First-principles data

harmonic transition-state theory on rev-vdW-DF2 run on reaction C2H2* → 2 CH* on Al/Co-terminated CoAl(110) precovered with 4.4 AlCl per nm², supercell area of 0.91 nm² (remark: this method missed its lab check on clean surfaces' barriers; the barrier may be too high, as the path starts above the reactants' lowest state; any barrier to entering the layer is left out) finished: log₁₀ of the reaction probability per gas-surface collision at 300 °C, without blocking by the layer = 0.0
r2SCAN+rVV10 run on two-layer ZrSSe-on-GaSe stack in AbbA CbA order, Se-Zr-S from the bottom within ZrSSe, sites labeled bottom to top, uppercase for anions and lowercase for cations, strained to the same lattice parameter (remark: not checked against measurements) finished: ΔE vs. AbbA BaC stacking = -12.82 meV per unit cell, interlayer distance between facing atomic planes = 3.160 Å, change in electrostatic potential from the bottom vacuum to the top vacuum = -22.1 mV, interlayer shear mode frequency in the rigid-layer approximation = 16.4 cm^-1, rigid-layer LBM frequency = 29.2 cm^-1, interlayer charge transfer (electrons moved from the lower to the upper layer) = 2.22 ×10¹² cm⁻²
transition-state theory on HSE06-D3(BJ)//r2SCAN+rVV10 run on hydroxylated bixbyite Y2O3(111) with 3.1 bridging OH/nm², reaction O-H* + TiCl4 → O-TiCl3* + HCl (first ligand exchange), 1.94 nm² supercell (remark: r2SCAN+rVV10 missed its lab check on barriers; a lower path may exist; the products lie above the transition state) finished: base-10 logarithm of the rate constant (s⁻¹) at 100 °C, with the adsorbed state as the initial state = 3.2, base-10 logarithm of the rate constant (s⁻¹) at 200 °C, with the adsorbed state as the initial state = 5.2, base-10 logarithm of the rate constant (s⁻¹) at 300 °C, with the adsorbed state as the initial state = 6.5, base-10 logarithm of the rate constant (s⁻¹) at 400 °C, with the adsorbed state as the initial state = 7.4
binary-encounter-Bethe (BEB) theory on G0W0 levels//ωB97X-D3(BJ) run on gaseous 4-FC6H4NH2, name: 4-fluoroaniline (remark: this method missed its lab check) finished: maximum total electron ionization cross section σ_max = 17.0 Å²